First-principles data

When La2Au4Ge3Bi (P-4m2) is calculated with r2SCAN meta-GGA, the partial DOS of Bi 6p states at E$_{F}$ per eV and Bi atom is 0.31.
We ran r2SCAN meta-GGA on rhombohedral BiAgY$_{2}$O$_{6}$ (R3) and found that its volume per atom is 14.8 Å³/atom.